Computed values

Compound & Case & Method & Remark & Total arsenic spin population [electrons] & Total gallium spin population [electrons] & Total nitrogen spin population [electrons] & Total sulfur spin population [electrons] \\
\hline
gallium(III) arsenide & S–N complex (SAs–NAs), q = 0, S = 1/2, approximate Cs symmetry & DD-PBE0 on HSE06 geometries & this charge is never the stable one; probably depends on the cell's size & 0.34 & 0.53 & 0.08 & 0.05 \\